crystal & symmetry & theory & result \\
\hline
Y7Co4InGe12 & P4/m & DFT-r2SCAN & modulus of the indium nuclear quadrupole coupling e²Qq/h 205 MHz; highest In NQR frequency 34.1 MHz \\
MgPd2In3 & Cmcm & DFT-r2SCAN & modulus of the palladium nuclear quadrupole coupling e²Qq/h 22.9 MHz; highest Pd NQR frequency 6.37 MHz \\
IrPd2Zn4 & I4/mmm & DFT-r2SCAN & modulus of the zinc nuclear quadrupole coupling e²Qq/h 24.6 MHz; highest Zn NQR frequency 6.68 MHz \\
K2Co(SeO4)2·6H2O Tutton's salt & - & r2SCAN+U & modulus of the cobalt nuclear quadrupole coupling e²Qq/h 104 MHz; highest Co NQR frequency 21.0 MHz; principal EFG component V_zz at the Se site -1.74 ×10²¹ V/m²; asymmetry parameter η of the Se EFG tensor 0.58 \\
BaMgGe2 & Pnma & DFT-r2SCAN & modulus of the magnesium nuclear quadrupole coupling e²Qq/h 4.48 MHz; highest Mg NQR frequency 1.30 MHz \\
LiEuCo4P4 & P4/mmm & DFT-r2SCAN & modulus of the europium nuclear quadrupole coupling e²Qq/h 87.4 MHz; highest Eu NQR frequency 26.2 MHz; principal EFG component V_zz at the Co site 1.64 ×10²¹ V/m²; asymmetry parameter η of the Co EFG tensor 0.95; modulus of the cobalt nuclear quadrupole coupling e²Qq/h 16.6 MHz; highest Co NQR frequency 3.22 MHz \\
BaIrPdGa2 & P4/nmm & DFT-r2SCAN & modulus of the palladium nuclear quadrupole coupling e²Qq/h 160 MHz; highest Pd NQR frequency 48.0 MHz \\
La2Pd4ZnAl3 & P-4m2 & DFT-r2SCAN & modulus of the zinc nuclear quadrupole coupling e²Qq/h 12.0 MHz; highest Zn NQR frequency 3.61 MHz \\
zinc hexafluorozirconate & R-3 & DFT-r2SCAN & modulus of the zirconium nuclear quadrupole coupling e²Qq/h 2.53 MHz; highest Zr NQR frequency 0.758 MHz; principal EFG component V_zz at the F site 7.03 ×10²¹ V/m²; asymmetry parameter η of the F EFG tensor 0.13 \\
BiCdSe2Br & C2/m & r2SCAN+rVV10 & modulus of the bromine nuclear quadrupole coupling e²Qq/h 110 MHz; highest Br NQR frequency 55.3 MHz \\
ZrNb2Rh5 & Pbam & DFT-r2SCAN & modulus of the niobium nuclear quadrupole coupling e²Qq/h 18.1 MHz; highest Nb NQR frequency 2.97 MHz \\
MoCr2MnB4 & Pmm2 & DFT-r2SCAN & modulus of the manganese nuclear quadrupole coupling e²Qq/h 7.06 MHz; highest Mn NQR frequency 2.12 MHz \\
LaCu3Zn2 & Cmmm & DFT-r2SCAN & modulus of the zinc nuclear quadrupole coupling e²Qq/h 8.61 MHz; highest Zn NQR frequency 2.38 MHz \\
CaCu4As2 & R-3m & DFT-r2SCAN & modulus of the arsenic nuclear quadrupole coupling e²Qq/h 9.87 MHz; highest As NQR frequency 4.93 MHz \\
KMnF3 & Pnma & r2SCAN+U & modulus of the manganese nuclear quadrupole coupling e²Qq/h 1.09 MHz; highest Mn NQR frequency 0.294 MHz \\
Mg6ZnVO8 & P4/mmm & r2SCAN+U & modulus of the vanadium nuclear quadrupole coupling e²Qq/h 0.815 MHz; highest V NQR frequency 0.175 MHz \\
Cs2NaBiCl6 & R-3 & r2SCAN+rVV10 & modulus of the sodium nuclear quadrupole coupling e²Qq/h 0.076 MHz; highest Na NQR frequency 0.038 MHz; principal EFG component V_zz at the Bi site 0.26 ×10²¹ V/m²; asymmetry parameter η of the Bi EFG tensor 0.00; modulus of the bismuth nuclear quadrupole coupling e²Qq/h 2.62 MHz; highest Bi NQR frequency 0.437 MHz \\
LaNi2Ga3 & P6/mmm & DFT-r2SCAN & modulus of the nickel nuclear quadrupole coupling e²Qq/h 2.76 MHz; highest Ni NQR frequency 1.38 MHz; principal EFG component V_zz at the Ga site -6.78 ×10²¹ V/m²; asymmetry parameter η of the Ga EFG tensor 0.07; modulus of the gallium nuclear quadrupole coupling e²Qq/h 28.0 MHz; highest Ga NQR frequency 14.0 MHz \\
Sr2MgZn2 & P4/mbm & DFT-r2SCAN & modulus of the magnesium nuclear quadrupole coupling e²Qq/h 3.93 MHz; highest Mg NQR frequency 1.18 MHz; principal EFG component V_zz at the Zn site 3.47 ×10²¹ V/m²; asymmetry parameter η of the Zn EFG tensor 0.53; modulus of the zinc nuclear quadrupole coupling e²Qq/h 10.2 MHz; highest Zn NQR frequency 2.93 MHz \\
ErCo2B2 & I4/mmm & DFT-r2SCAN & modulus of the boron nuclear quadrupole coupling e²Qq/h 0.987 MHz; highest B NQR frequency 0.494 MHz \\
Ga2MoO6 & P42/mnm & DFT-r2SCAN & modulus of the molybdenum nuclear quadrupole coupling e²Qq/h 1.78 MHz; highest Mo NQR frequency 0.476 MHz \\
SrCaBiF2 & I4mm & DFT-r2SCAN & modulus of the calcium nuclear quadrupole coupling e²Qq/h 0.566 MHz; highest Ca NQR frequency 0.121 MHz; principal EFG component V_zz at the Bi site -74.5 ×10²¹ V/m²; asymmetry parameter η of the Bi EFG tensor 0.00; modulus of the bismuth nuclear quadrupole coupling e²Qq/h 760 MHz; highest Bi NQR frequency 127 MHz \\
BaMnS2 & Pnma & r2SCAN+rVV10 & modulus of the manganese nuclear quadrupole coupling e²Qq/h 12.6 MHz; highest Mn NQR frequency 3.56 MHz \\
BaAu5In2 & Immm & DFT-r2SCAN & modulus of the indium nuclear quadrupole coupling e²Qq/h 233 MHz; highest In NQR frequency 36.4 MHz \\